First-principles data

Mo(CO)6/cubic TaN(100) adsorption system (bare surface, distorted), adsorbed without dissociation, 0.65/nm² by r2SCAN+rVV10 (remark: a lower magnetic state wasn't used; the thin slab distorts; the surface is metastable, as it has a lower form) → shortest bond from adsorbate C to surface Ta 2.03 Å, shortest bond from adsorbate O to surface Ta 2.10 Å, largest change in Mo-C bond length on adsorption 0.241 Å, largest change in C-O bond length on adsorption 0.139 Å
CpH adsorbed on Si-terminated TaSi2(10-12) by rev-vdW-DF2 → shortest bond from adsorbate C to surface Ta 2.54 Å, shortest bond from adsorbate C to surface Si 1.92 Å, longest C-C bond length within the adsorbate 1.56 Å